Computed values

With HSE06, we obtain for WNbS2TeSe in Pm (remark: doubtful: it includes the strain energy of another functional's geometry) an energy of mixing ΔE_mix (reference states: WNbS2Se2 and WNbS2Te2, both in space group R3m) of -7.634 meV atom⁻¹.